r2SCAN+U predicts that CsMnVO₄ [F-43m] has a lower of the donor d fraction at the top of the valence band and the acceptor d fraction at the bottom of the conduction band of 52 %.